crystal, space group, method, shear modulus [GPa], modulus of elasticity in tension [GPa]
monoclinic CsBiO2, C2/c, r2SCAN+rVV10, 13.6, 35